{"formula": "product complex for the gas-phase protonolysis reaction SiH3N(CH3)2 + HCOOH → SiH3OCHO + HN(CH3)2", "case": "2S+1 = 1", "xc": "r²SCAN-D4//ωB97X-D3(BJ)", "remark": "not checked against measurements", "enthalpy change from the free reactants at 298 K [kJ mol⁻¹]": -76.4}
{"formula": "product complex of the gas-phase protolysis Cu(acac)2 + HCl → Cu(acac)Cl + Hacac", "case": "doublet; Hacac: acetylacetone (enol), acac: acetylacetonate", "xc": "r²SCAN-D4//ωB97X-D3(BJ)", "remark": "not checked against measurements", "enthalpy change from the free reactants at 298 K [kJ mol⁻¹]": -35.3}
{"formula": "product complex of the gas-phase silylation Ru(Me-amd)2(CO)2 + SiH4 → Ru(Me-amd)(SiH3)(CO)2 + HMe-amd", "case": "singlet; HMe-amd: N,N'-dimethylacetamidine, Me-amd: N,N'-dimethylacetamidinate", "xc": "ωB97M-V//ωB97X-D3(BJ)", "remark": "not checked against measurements", "enthalpy change from the free reactants at 298 K [kJ mol⁻¹]": -94.8}
{"formula": "the reactant complex of the gas-phase ligand exchange IrCl3 + Zn(C2H5)2 → Ir(C2H5)Cl2 + Zn(C2H5)Cl", "case": "triplet", "xc": "ωB97M-V//ωB97X-D3(BJ)", "remark": "not checked against measurements; strong spin-orbit coupling is left out", "enthalpy change from the free reactants at 298 K [kJ mol⁻¹]": -82.3}
{"formula": "the reactant complex of the gas-phase ligand exchange TiCpCl3 + AlH3 → TiHCpCl2 + AlH2Cl", "case": "singlet", "xc": "r²SCAN-D4//ωB97X-D3(BJ)", "remark": "not checked against measurements", "enthalpy change from the free reactants at 298 K [kJ mol⁻¹]": -49.7}
{"formula": "reactant complex of the gas-phase ligand exchange Ni(CH2CHCH2)Cp + AlI3 → NiCpI + Al(CH2CHCH2)I2", "case": "2S+1 = 1", "xc": "PW6B95-D3(BJ)//ωB97X-D3(BJ)", "remark": "not checked against measurements", "enthalpy change from the free reactants at 298 K [kJ mol⁻¹]": -48.5}
{"formula": "initial complex of Al(CH3)2Cl with SiH2Cl2 on the gas-phase ligand-exchange pathway to Al(CH3)Cl2 + SiH2ClCH3", "case": "2S+1 = 1", "xc": "r²SCAN-D4//ωB97X-D3(BJ)", "remark": "not checked against measurements", "enthalpy change from the free reactants at 298 K [kJ mol⁻¹]": -30.6}
{"formula": "gas-phase association complex of HfCl4 and SiH(OSiH3)3 preceding formation of Hf(Si(OSiH3)3)Cl3 with loss of HCl", "case": "singlet; second reactant: a molecular model of a hydride; surface modeled: silica", "xc": "ωB97M-V//ωB97X-D3(BJ)", "remark": "not checked against measurements", "enthalpy change from the free reactants at 298 K [kJ mol⁻¹]": -79.2}
{"formula": "gas-phase ligand-exchange intermediate (reactants RhCl(CO)2 + Al(CH3)3, products Rh(CH3)(CO)2 + Al(CH3)2Cl)", "case": "S = 0, new bonds formed and old bonds not yet broken", "xc": "PW6B95-D3(BJ)//ωB97X-D3(BJ)", "remark": "not checked against measurements", "enthalpy change from the free reactants at 298 K [kJ mol⁻¹]": -169.7}
{"formula": "product complex for the gas-phase ligand-exchange reaction NbBr5 + Al(CH3)3 → Nb(CH3)Br4 + Al(CH3)2Br", "case": "2S+1 = 1", "xc": "PW6B95-D3(BJ)//ωB97X-D3(BJ)", "remark": "not checked against measurements", "enthalpy change from the free reactants at 298 K [kJ mol⁻¹]": -119.2}
{"formula": "initial complex of PtCl2(CO)2 with AlI3 on the gas-phase ligand-exchange pathway to PtClI(CO)2 + AlClI2", "case": "2S+1 = 1", "xc": "ωB97M-V//ωB97X-D3(BJ)", "remark": "not checked against measurements", "enthalpy change from the free reactants at 298 K [kJ mol⁻¹]": -80.9}
{"formula": "reactant-side complex (gas-phase oxidative addition, RhCl(CO) + SiH2Cl2 → Rh(SiH2Cl)Cl2(CO))", "case": "on the triplet surface", "xc": "ωB97M-V//ωB97X-D3(BJ)", "remark": "not checked against measurements", "enthalpy change from the free reactants at 298 K [kJ mol⁻¹]": -43.7}
{"formula": "the product complex of the gas-phase ligand exchange Nb(CH3)3Cl2 + AlH3 → NbH(CH3)2Cl2 + AlH2(CH3)", "case": "singlet", "xc": "ωB97M-V//ωB97X-D3(BJ)", "remark": "not checked against measurements", "enthalpy change from the free reactants at 298 K [kJ mol⁻¹]": -129.3}
{"formula": "reactant complex of the gas-phase ligand exchange Ru(CH3)Cp(CO)2 + AlH3 → RuHCp(CO)2 + AlH2(CH3)", "case": "2S+1 = 1", "xc": "ωB97M-V//ωB97X-D3(BJ)", "remark": "not checked against measurements", "enthalpy change from the free reactants at 298 K [kJ mol⁻¹]": -29.2}
{"formula": "reactant complex (RC) of the protolysis BBr3(g) + HCOOH(g) → BBr2OCHO(g) + HBr(g)", "case": "2S+1 = 1", "xc": "r²SCAN-D4//ωB97X-D3(BJ)", "remark": "not checked against measurements", "enthalpy change from the free reactants at 298 K [kJ mol⁻¹]": -46.6}
{"formula": "initial complex of GaF3 with Zn(C2H5)2 on the gas-phase ligand-exchange pathway to Ga(C2H5)F2 + Zn(C2H5)F", "case": "2S+1 = 1", "xc": "PBE0-D3(BJ)//ωB97X-D3(BJ)", "remark": "not checked against measurements", "enthalpy change from the free reactants at 298 K [kJ mol⁻¹]": -46.7}